With HSE06 on r2SCAN geometries, we obtain for an O atom (neighbours Zn at 1.89 Å (which has 3 O), In at 2.10 Å (4 O), In at 2.13 Å (5 O); 2.67 Å from the defect) at an O vacancy holding two H (charge +1; as H2; the missing O was bonded to 2 In, 1 Ga and 1 Zn; nearest metals Zn at 2.2 Å, Ga at 2.3 Å, In at 2.6 Å, In at 2.6 Å and Ga at 3.2 Å) in amorphous InGaZnO4 of low density (4.75 g/cm³) (remark: not checked against measurements; a learned potential made the glass; this form is never the stable one in HSE06) a ¹⁷O a_iso of -60.8 MHz, a smallest-magnitude ¹⁷O A-tensor principal component of -49.2 MHz, a ¹⁷O hyperfine tensor eigenvalue of second-largest magnitude of -49.6 MHz and an oxygen-17 principal hyperfine parameter A of largest magnitude of -83.7 MHz.